Simulation summary

According to HSE06@PBE, β-gallium oxide (100) (#12) (12.1 Å film) has a theoretical band gap of 3.66 eV. Experimentally, bulk Ga2O3 (β, C2/m) has an optical gap of 4.7 eV (single crystal, (100) face, UV transmission).
According to r²SCAN, monoclinic CuGaSSe (010) (#9) (11.7 Å film) (remark: doubtful: it includes the strain energy of another functional's geometry) has a surface energy of 0.46 J/m2.
At the GGA-PBE level, a neutral barium vacancy in trigonal barium europium silicide (BaEuSi4) (#164) (24-atom cell, from the pure elements) shows a defect formation energy of 2.48 eV.
According to PET-OMat-S (machine-learned potential), the (010) facet of orthorhombic platinum nickel germanide (PtNiGe2) (#26) (12.1 Å film) has a surface energy of 1.45 J/m2.
According to rev-vdW-DF2, orthorhombic HfNbTiGeO8 (#16) (remark: doubtful: a missing or small moment may come from starting with too little spin, or none) has a net moment of 0.04 μB/atom.
At the GGA-PBE level, the (100) facet of orthorhombic titanium tantalum silicide (TiTaSi2) (#71) (8.9 Å film) (remark: doubtful) shows a density of states within about 0.2 eV of the Fermi level of 0.722 states/eV per atom.
According to MACE-MPA-0 (machine-learned potential), trigonal Ti3CN2 (#164) (remark: without LO-TO splitting) has a top optical phonon of 623 cm-1.
At the GGA-PBE level, trigonal Nb-Mo compound NbMo2 (10-10) (#164) (7.9 Å film) (remark: doubtful: it includes the strain energy of another functional's geometry) shows a surface energy of 2.51 J/m2.
At the GGA-PBEsol level, trigonal Ti-Nb-Al compound Ti2NbAl3 (10-10) (#164) (15.6 Å film) shows a work function of 4.10 eV.
At the MACE-MPA-0 (machine-learned potential) level, tin replacing bismuth in cubic lanthanum bismuth antimonide (La4BiSb3) (#221) (1 in 4) shows a substitution energy of 1.02 eV.
At the GGA-PBEsol level, orthorhombic Ta3CN2 (010) (#38) (9.2 Å film) shows a mean distance to the nearest neighbour of 2.042 Å, a distance between the film's outermost nuclei of 8.165 Å and a shortest distance between two atoms of 1.972 Å.
At the GGA-PBEsol level, hafnium replacing tungsten in trigonal ordered W0.5Mo0.5N (#164) (1 in 9) shows a density of states within about 0.4 eV of the Fermi level of 0.430 states/eV per atom.